At the the study of a defect (r²SCAN, against HSE06's band edges) level, H at an interstitial site in Ag1 Al2 Cu1 Te4 (I-4) shows a defect formation enthalpy at mid-gap EF under the growth conditions most favourable to the defect of 1.62 eV.
According to the study of a defect (r²SCAN, against HSE06's band edges), P on S's site in Cs2Zn3S4 (Ibam) has a defect formation enthalpy at mid-gap EF under the growth conditions most favourable to the defect of 0.75 eV.
According to the study of a defect (r²SCAN+rVV10, against HSE06's band edges), interstitial H in Cu2IBr (I-42d) has a defect formation enthalpy at mid-gap EF under the growth conditions most favourable to the defect of 1.25 eV.
According to the study of a defect (r²SCAN+rVV10, against HSE06's band edges, with one trapped carrier's self-interaction removed), a S substitutional on Cl in As2 Cl9 Rb3 (P-3m1) has a defect formation enthalpy at mid-gap EF under the growth conditions most favourable to the defect of 0.04 eV, an acceptor PL peak energy of 1.62 eV and a classical capture barrier of 1.07 eV.
According to the study of a defect (r²SCAN, against HSE06's band edges), H at an interstitial site in ordered CuSiAsSe0.5S0.5 (Pm) has a defect formation enthalpy at mid-gap EF under the growth conditions most favourable to the defect of 1.58 eV.
According to the study of a defect (r²SCAN, against HSE06's band edges), H at an interstitial site in Al4 Bi1 Sb3 (I-42m) has a defect formation enthalpy at mid-gap EF under the growth conditions most favourable to the defect of 1.45 eV.
According to the study of a defect (r²SCAN+rVV10, against HSE06's band edges), H at an interstitial site in As2 Mo1 Te2 (P3m1) has a defect formation enthalpy at mid-gap EF under the growth conditions most favourable to the defect of 1.35 eV.
According to the study of a defect (r²SCAN+rVV10, against HSE06's band edges), Cu vacancy in Cu4Ga3AlTe8 (P-4) has a defect formation enthalpy at mid-gap EF under the growth conditions most favourable to the defect of -0.37 eV.
According to the study of a defect (r²SCAN, against HSE06's band edges), Ru at an interstitial site in Ac2 Ge1 Mg1 O6 (R32) has a defect formation enthalpy at mid-gap EF under the growth conditions most favourable to the defect of 5.72 eV and a Ru_i formation energy (EF at midgap, elemental Ru reference) of 5.72 eV.
According to the study of a defect (r²SCAN+rVV10, against HSE06's band edges, with one trapped carrier's self-interaction removed), a Zn substitutional on Al in Al1 Mg1 Sb1 Te1 (Pca2_1) has a defect formation enthalpy at mid-gap EF under the growth conditions most favourable to the defect of 0.00 eV.
At the the study of a defect (r²SCAN, against HSE06's band edges) level, a Hf substitutional on Ta in Cu3 S2 Se2 Ta1 (Cmm2) shows a defect formation enthalpy at mid-gap EF under the growth conditions most favourable to the defect of 0.39 eV.
According to the study of a defect (r²SCAN, against HSE06's band edges), a K substitutional on Ba in Ba2 Ir1 Nb1 O6 (P6_3/mmc) has a defect formation enthalpy at mid-gap EF under the growth conditions most favourable to the defect of -0.75 eV.
According to the study of a defect (r²SCAN+rVV10, against HSE06's band edges), a Sb substitutional on Te in ordered MgTe0.5Se0.5 (I-42d) has a defect formation enthalpy at mid-gap EF under the growth conditions most favourable to the defect of 1.16 eV.
At the the study of a defect (r²SCAN, against HSE06's band edges) level, interstitial H in Rb2CuSb (Cmcm) shows a defect formation enthalpy at mid-gap EF under the growth conditions most favourable to the defect of 1.26 eV and a formation energy of H_i⁺ at the VBM of 0.62 eV.
According to the study of a defect (r²SCAN, against HSE06's band edges), F at an interstitial site in MgO (magnesium monoxide) has a defect formation enthalpy at mid-gap EF under the growth conditions most favourable to the defect of 4.72 eV and a F_i formation energy (EF at midgap, elemental F reference) of 1.39 eV.
According to the study of a defect (r²SCAN, against HSE06's band edges), interstitial H in BaLuAgSe3 (Cmcm) has a defect formation enthalpy at mid-gap EF under the growth conditions most favourable to the defect of 1.94 eV and a formation energy of H_i⁺ at the VBM of 0.89 eV.